Computed values

r2SCAN meta-GGA gives PrGa2Al2 intermetallic (No. 139) an E_form of -0.51 eV per atom.

r²SCAN+U gives RbCoOs2O8 (C2/m) an E_form of -1.27 eV per atom.

r2SCAN meta-GGA gives Pt2Ag3 intermetallic (No. 166) an E_form of -0.07 eV per atom.

r²SCAN+rVV10 predicts that the silver platinum bromide Ag2PtBr5 (No. 63) has an E_form of -0.35 eV per atom.